When O_i in amorphous InGaZnO₄ with a low mass density of 5.24 g/cm³ (at a site where it rests at charge 0 as a peroxide ion, with O bonded to Ga at 1.93 Å, Zn at 2.25 Å, In at 2.48 Å, and O bonded to Zn at 2.11 Å, In at 2.15 Å, Zn at 2.38 Å) is calculated with DFT-HSE06 (remark: a learned potential made the glass; not checked against measurements, and a related check on crystals missed; a single hole may be bound too weakly; one site in one model; includes a lasting rearrangement of the glass; a lower form of another sort isn't counted), the effective electron–electron correlation energy U is -0.92 eV. When the reaction Ru(EtCp)(dmpd)* → Ru(dmpd)* + (EtCp)* on Ru(10-11) (dmpd: 2,4-dimethylpentadienyl) is calculated with RPBE//rev-vdW-DF2 (remark: a lower path, on which other bonds change too, may exist; DFT didn't follow the whole path), the transition-state energy referenced to the vapor-phase reactant is 1.70 eV.